Calculated properties

formula	space group	method	result
LiGaUBr6	P-31c	r2SCAN+U	c-axis electron effective mass 45 m₀
Sr2WO5	Cmcm	r²SCAN	electron effective mass along the a axis 1.6 m₀; electron effective mass me* along the b direction 2.0 m₀; c-axis electron effective mass 5.1 m₀
CrZrTaO6	P4_2nm	r2SCAN+U	electron eff. mass (ab plane) 2.0 m₀; c-axis electron effective mass 1.0 m₀
K2GeTeS2	C2/m	r2SCAN+rVV10	electron effective mass me* along the b direction 0.78 m₀; electron mass 16° off the ab-plane normal 0.79 m₀; me* (16° from [100]) 1.6 m₀
C15H15N5O2	P-1	r2SCAN+rVV10	me* along [011] 3.8 m₀; me* (16° from [110]) 48 m₀
C15H8BrCl2FO	Pc	r2SCAN+rVV10	me* along [10−1] 3.2 m₀; me* (7° from [101]) 30 m₀; electron effective mass me* along the b direction 34 m₀
Ca2OSe	P4/nmm	r²SCAN	electron eff. mass (ab plane) 0.34 m₀; c-axis electron effective mass 1.5 m₀
Cs4AuSF	I4mm	r2SCAN+rVV10	electron eff. mass (ab plane) 0.56 m₀